{"formula": "Ti6Zn2C", "sg": "P-62m, No. 189", "xc": "PBEsol", "density of states within about 0.2 eV of the Fermi level [states/eV per atom]": 1.284, "shear modulus (Hill average) [GPa]": 67.58, "Young's modulus (Hill average) [GPa]": 174.7, "elastic constant C11 [GPa]": 229.2, "elastic constant C12 [GPa]": 92.70, "elastic constant C13 [GPa]": 92.43}
{"formula": "Ta2MoN3", "sg": "R32, No. 155", "case": "+1% uniaxial deformation along [0001]", "xc": "HISS", "density of states within about 0.2 eV of the Fermi level [states/eV per atom]": 0.308, "energy relative to the unstrained cell [meV/atom]": 2.641, "uniaxial stress, positive in tension [GPa]": 7.914}
{"formula": "Y2CoNiB2N2", "sg": "P-4m2, No. 115", "xc": "WC", "density of states within about 0.2 eV of the Fermi level [states/eV per atom]": 0.354}
{"formula": "TiV5Sn2", "sg": "P-4m2", "xc": "PBEsol", "density of states within about 0.2 eV of the Fermi level [states/eV per atom]": 1.492, "elastic constant C11 [GPa]": 236.4, "elastic constant C12 [GPa]": 123.1, "elastic constant C13 [GPa]": 129.3, "elastic constant C33 [GPa]": 251.3, "elastic constant C44 [GPa]": -16.26}
{"formula": "ZrTaSnS6", "sg": "P3m1, No. 156", "xc": "r²SCAN+D3(BJ)", "density of states within about 0.2 eV of the Fermi level [states/eV per atom]": 0.277}
{"formula": "ZrOsSi", "sg": "P-62m, No. 189", "case": "lattice parameters set to ZrOsGe values", "xc": "HSE06", "density of states within about 0.2 eV of the Fermi level [states/eV per atom]": 0.389}
{"formula": "TaNi3", "sg": "P63/mmc", "xc": "PBEsol", "density of states within about 0.2 eV of the Fermi level [states/eV per atom]": 0.510}
{"formula": "BaMg3La2", "sg": "P4/mmm, No. 123", "xc": "OFR2", "density of states within about 0.2 eV of the Fermi level [states/eV per atom]": 0.964}